Compound; Case; Method; Remark; Result
elementary step MoH2* + * → MoH* + H* on Mo(321); -; harmonic transition-state theory on RPBE//rev-vdW-DF2; -; "lg(k_fwd/s⁻¹) at 200 °C 11.5; lg(k_fwd/s⁻¹) at 300 °C 11.8; lg(k_fwd/s⁻¹) at 400 °C 12.0; lg(k_rev/s⁻¹) at 300 °C, site-normalised, unit coverages 10.1"
CH2C(CH2)CH2O* decomposition to tmm* and O* over Ru(10-15); tmm: trimethylenemethane; harmonic transition-state theory on optB88-vdW//rev-vdW-DF2; the same calculation in rev-vdW-DF2 missed its lab check on barriers; "lg(k_fwd/s⁻¹) at 200 °C 5.7; lg(k_fwd/s⁻¹) at 300 °C 7.0; lg(k_fwd/s⁻¹) at 400 °C 7.9; lg(k_rev/s⁻¹) at 300 °C, site-normalised, unit coverages -3.8"
reaction Ru(cyclo[CH2CHCHCHCHCH])(CO)3* → Ru(CO)3* + cyclo[CH2CHCHCHCHCH]* on Ru/Si-terminated CsCl-type RuSi(110); -; harmonic transition-state theory on optB88-vdW//rev-vdW-DF2; "the same calculation in rev-vdW-DF2 missed its lab check on barriers; only an estimate, as no saddle converged"; "lg(k_fwd/s⁻¹) at 200 °C 9.1; lg(k_fwd/s⁻¹) at 300 °C 9.9; lg(k_fwd/s⁻¹) at 400 °C 10.4; lg(k_rev/s⁻¹) at 300 °C, site-normalised, unit coverages 3.6"
elementary step Al(CH3)2F* + * → Al(CH3)2* + F* on Rh(111); -; harmonic transition-state theory on r²SCAN+rVV10//rev-vdW-DF2; "the same calculation in rev-vdW-DF2 missed its lab check on barriers; the slab's lower magnetic state isn't used"; "lg(k_fwd/s⁻¹) at 200 °C -3.0; lg(k_fwd/s⁻¹) at 300 °C -0.1; lg(k_fwd/s⁻¹) at 400 °C 1.9; lg(k_rev/s⁻¹) at 300 °C, site-normalised, unit coverages 11.7; log10 of the reactive sticking probability at 300 °C 0.0"
the reaction Ti(CH3CH(CH2)CH3)Cl3* + H* → TiCl3* + CH3CH(CH3)CH3* on Al-terminated Al3Ti(110); -; harmonic transition-state theory on RPBE//rev-vdW-DF2; -; "common logarithm of the rate constant of the forward reaction in s⁻¹ per site, at 200 °C and unit coverages 7.8; common logarithm of the rate constant of the forward reaction in s⁻¹ per site, at 300 °C and unit coverages 8.8; common logarithm of the rate constant of the forward reaction in s⁻¹ per site, at 400 °C and unit coverages 9.5; lg(k_rev/s⁻¹) at 300 °C, site-normalised, unit coverages -0.3"
the reaction AlBrI2* → AlI2* + Br* on Al-terminated γ-TiAl(110); -; harmonic transition-state theory on RPBE//rev-vdW-DF2; -; "lg(k_fwd/s⁻¹) at 200 °C 11.7; lg(k_fwd/s⁻¹) at 300 °C 11.8; lg(k_fwd/s⁻¹) at 400 °C 11.9; lg(k_rev/s⁻¹) at 300 °C, site-normalised, unit coverages 11.1; log10 of the reactive sticking probability at 300 °C 0.0"
Cl abstraction from Cp2ScCl* by AlH2* yielding Cp2Sc* and AlH2Cl* on the Al/Sc termination of Al3Sc(111); -; harmonic transition-state theory on RPBE//rev-vdW-DF2; -; "common logarithm of the rate constant of the forward reaction in s⁻¹ per site, at 200 °C and unit coverages 4.3; common logarithm of the rate constant of the forward reaction in s⁻¹ per site, at 300 °C and unit coverages 5.8; common logarithm of the rate constant of the forward reaction in s⁻¹ per site, at 400 °C and unit coverages 6.8; lg(k_rev/s⁻¹) at 300 °C, site-normalised, unit coverages 10.8"
reaction Mo((CH3)3CN)2(N(CH3)2)2* + H* → Mo((CH3)3CN)2(N(CH3)2)* + HN(CH3)2* on Si-terminated tetragonal MoSi2(112); -; harmonic transition-state theory on rev-vdW-DF2; "this method missed its lab check on barriers; the barrier may be far too high, as the path may not begin at the reactant's lowest pose"; "common logarithm of the rate constant of the forward reaction in s⁻¹ per site, at 200 °C and unit coverages -2.4; common logarithm of the rate constant of the forward reaction in s⁻¹ per site, at 300 °C and unit coverages 0.4; common logarithm of the rate constant of the forward reaction in s⁻¹ per site, at 400 °C and unit coverages 2.4; lg(k_rev/s⁻¹) at 300 °C, site-normalised, unit coverages -8.7"
the reaction TaCl5* + AlCl2* → TaCl4* + AlCl3* on Al-terminated Al3Ta(110); -; harmonic transition-state theory on RPBE//rev-vdW-DF2; -; "common logarithm of the rate constant of the forward reaction in s⁻¹ per site, at 200 °C and unit coverages 9.9; common logarithm of the rate constant of the forward reaction in s⁻¹ per site, at 300 °C and unit coverages 10.3; common logarithm of the rate constant of the forward reaction in s⁻¹ per site, at 400 °C and unit coverages 10.6"
reaction IrCp(CO)2* → Ir(cyclo[CCHCHCHCH])(CO)2* + H* on Ir(211); -; harmonic transition-state theory on rev-vdW-DF2; "this method missed its lab check on barriers; a pose with a barely broken bond is lower; it probably has a faster way to split"; "lg(k_fwd/s⁻¹) at 200 °C 7.3; lg(k_fwd/s⁻¹) at 300 °C 8.5; lg(k_fwd/s⁻¹) at 400 °C 9.4"
SiH4* + F* → SiH3* + HF* on W(110); -; harmonic transition-state theory on optB88-vdW//rev-vdW-DF2; "the same calculation in rev-vdW-DF2 missed its lab check on barriers; probably too high; only an estimate, as no saddle converged"; "common logarithm of the rate constant of the forward reaction in s⁻¹ per site, at 200 °C and unit coverages 0.0; common logarithm of the rate constant of the forward reaction in s⁻¹ per site, at 300 °C and unit coverages 2.6; common logarithm of the rate constant of the forward reaction in s⁻¹ per site, at 400 °C and unit coverages 4.4"
H atom transfer from adsorbed SiH2CH3 to the Si-terminated TaSi2(10-12) surface, leaving SiHCH3*; -; harmonic transition-state theory on optB88-vdW//rev-vdW-DF2; "the same calculation in rev-vdW-DF2 missed its lab check on barriers; further bonds break past the saddle"; "lg(k_fwd/s⁻¹) at 200 °C 12.8; lg(k_fwd/s⁻¹) at 300 °C 12.9; lg(k_fwd/s⁻¹) at 400 °C 12.9"